First-principles data

splitting of surface-bound N2H4 into 2 surface-bound NH2 fragments on iridium(211) with a pre-existing fluorine coverage of 12.8 atoms per nm², 1.09 nm² surface supercell by r2SCAN+rVV10//rev-vdW-DF2 (remark: not checked against measurements; the layer rearranges into a higher form than its reference, and a lower one may exist) → energy of reaction with all species adsorbed separately -0.45 eV
SiCl2F2* on Si-terminated HfSi(210) (cell axes b < c < a) by detailed balance with unit sticking on rev-vdW-DF2 (remark: this method missed its lab check on binding energies) → log10 of the desorption rate constant in s⁻¹ at 200 °C 11.0, log10 of the desorption rate constant in s⁻¹ at 300 °C 11.8, log10 of the desorption rate constant in s⁻¹ at 400 °C 12.4
hydrolytic Si–H bond scission in Si(SiH3)F2–H promoted by the acid H3O⁺ in aqueous solution (silicon cluster model), 3 additional explicit water molecules, 1 M etchant, associative mechanism by ωB97M-V/C-PCM//B3LYP-D4 (remark: this method missed its lab check; probably too high, as the hydronium must stay beside the bond) → reactant-complex free energy at 25 °C, referenced to the free reactants 39.4 kJ mol⁻¹, Gibbs free energy of the first intermediate (adduct) relative to the separated reactants at 25 °C 65.5 kJ mol⁻¹, free energy of intermediate 2 (an adduct) with respect to the isolated reactants at 25 °C 90.9 kJ mol⁻¹, G(TS3) − G(separated reactants), Si–H breaks, H transfers, 25 °C 115.7 kJ mol⁻¹, ΔGPC relative to isolated reactants (T = 25 °C) -48.8 kJ mol⁻¹
a single S adatom on bare GaN(10-10) by transition-state theory on r2SCAN+rVV10 (remark: this method missed its lab check on barriers; the search for paths was incomplete; assumes that the spin changes freely along the path) → rate constant k_hop(25 °C) per path, easiest direction 1.6e-10 s⁻¹, rate constant k_hop(100 °C) per path, easiest direction 6.8e-06 s⁻¹, rate constant k_hop(250 °C) per path, easiest direction 1.3 s⁻¹, rate constant k_hop(400 °C) per path, easiest direction 1100 s⁻¹